A 2D slab of NbSe₂IBr in P1̄, #2 (number of layers: 1) was studied in r2SCAN+rVV10, where its electron affinity (EA) equals 4.12 eV.

Neutral copper in an interstitial position in Cd₅SSe₄ in I4̄, #82 (30-atom supercell, referenced to the pure elements) was studied in HSE06 hybrid DFT (remark: doubtful: it includes the strain energy of another functional's geometry), where its formation energy equals 1.84 eV.

Within r2SCAN meta-GGA, silver replacing magnesium in MgTiFe₄ in F4̄3m, #216 (1 in every 4 substituted) (remark: doubtful) is found to have a lattice parameter a of 6.887 Å, a mean distance between the dopant and its 16 nearest neighbours of 2.905 Å and a ΔV_atom/V_atom of -0.052 %.

Within WC, PbS₂ in Pa3̄, #205 (remark: doubtful: it includes the strain energy of another functional's geometry) is found to have a formation energy of -0.30 eV atom⁻¹.